According to LAK on r2SCAN geometries, an H on metal at an O vacancy holding two H (charge 0) in amorphous In-Ga-Zn oxide (In:Ga:Zn = 1:2:1) (remark: such values missed their lab check, which had only other elements; a learned potential made the glass; some sites include a lasting rearrangement of the glass) has a magnitude of the ²H NQCC C_Q, 8-site average of 0.060 MHz, a magnitude of the ²H NQCC C_Q, lowest of 8 sites of 0.042 MHz, a ²H C_Q magnitude (max. of 8 sites) of 0.082 MHz and a 1σ spread in the magnitude of C_Q(²H) across 8 sites of 0.014 MHz.
At the LAK on r2SCAN geometries level, an H on metal at an O vacancy holding one H (charge +1) in amorphous InGaZnO4 (cooled at 3 K/ps) (remark: such values missed their lab check, which had only other elements; a learned potential made the glass; some sites include a lasting rearrangement of the glass) shows a magnitude of the ²H NQCC C_Q, 21-site average of 0.059 MHz, a magnitude of the ²H NQCC C_Q, lowest of 21 sites of 0.029 MHz, a ²H C_Q magnitude (max. of 21 sites) of 0.103 MHz, a 1σ spread in the magnitude of C_Q(²H) across 21 sites of 0.019 MHz, a size of the quadrupole coupling C_Q of ²H (mean over the 5 sites where it's bonded to 1 Ga and 1 Zn) of 0.074 MHz and a size of the quadrupole coupling C_Q of ²H (mean over the 3 sites where it's bonded to 2 In) of 0.058 MHz.
At the HSE06 on r2SCAN geometries level, an H on metal at interstitial H (charge -1) in amorphous InGaZnO_x (In/Ga/Zn molar ratio 3/1/2) (remark: such values missed their lab check, which had only other elements; a learned potential made the glass; some sites aren't minima in HSE06; some sites include a lasting rearrangement of the glass; most sites probably have a lower form) shows a size of the quadrupole coupling C_Q of ²H (mean over the 8 sites where it's bonded to 1 In and 1 Zn) of 0.052 MHz.
According to LAK on r2SCAN geometries, an H on metal at an O vacancy holding one H (charge +1) in amorphous InGaZnO_x (In/Ga/Zn molar ratio 1/4/1) (remark: such values missed their lab check, which had only other elements; a learned potential made the glass; some sites include a lasting rearrangement of the glass) has a magnitude of the ²H NQCC C_Q, 6-site average of 0.076 MHz, a magnitude of the ²H NQCC C_Q, lowest of 6 sites of 0.053 MHz, a ²H C_Q magnitude (max. of 6 sites) of 0.087 MHz and a 1σ spread in the magnitude of C_Q(²H) across 6 sites of 0.012 MHz.
According to HSE06 on r2SCAN geometries, an H on metal at an O vacancy holding two H (charge +2) in amorphous In-Zn oxide (In:Zn = 1:3) (remark: such values missed their lab check, which had only other elements; a learned potential made the glass) has a magnitude of the ²H NQCC C_Q, 4-site average of 0.047 MHz, a magnitude of the ²H NQCC C_Q, lowest of 4 sites of 0.039 MHz, a ²H C_Q magnitude (max. of 4 sites) of 0.054 MHz and a 1σ spread in the magnitude of C_Q(²H) across 4 sites of 0.007 MHz.
According to HSE06 on r2SCAN geometries, an H on metal at an O vacancy holding two H (charge 0) in amorphous In-Ga-Zn oxide (In:Ga:Zn = 10:1:1) (remark: such values missed their lab check, which had only other elements; a learned potential made the glass) has a magnitude of the ²H NQCC C_Q, 8-site average of 0.052 MHz, a magnitude of the ²H NQCC C_Q, lowest of 8 sites of 0.028 MHz, a ²H C_Q magnitude (max. of 8 sites) of 0.076 MHz and a 1σ spread in the magnitude of C_Q(²H) across 8 sites of 0.017 MHz.
At the HSE06 on r2SCAN geometries level, an H on metal at an O vacancy holding two H (charge 0) in amorphous In-Ga-Zn oxide (In:Ga:Zn = 1:3:2) (remark: such values missed their lab check, which had only other elements; a learned potential made the glass; some sites aren't minima in HSE06; some sites include a lasting rearrangement of the glass) shows a magnitude of the ²H NQCC C_Q, 12-site average of 0.076 MHz, a magnitude of the ²H NQCC C_Q, lowest of 12 sites of 0.041 MHz, a ²H C_Q magnitude (max. of 12 sites) of 0.102 MHz and a 1σ spread in the magnitude of C_Q(²H) across 12 sites of 0.017 MHz.
At the r2SCAN meta-GGA level, an H on metal at an O vacancy holding two H (charge 0) in amorphous InGaZnO_x (In/Ga/Zn molar ratio 5/1/3) (remark: such values missed their lab check, which had only other elements; a learned potential made the glass; some sites include a lasting rearrangement of the glass) shows a magnitude of the ²H NQCC C_Q, 8-site average of 0.051 MHz, a magnitude of the ²H NQCC C_Q, lowest of 8 sites of 0.034 MHz, a ²H C_Q magnitude (max. of 8 sites) of 0.060 MHz and a 1σ spread in the magnitude of C_Q(²H) across 8 sites of 0.009 MHz.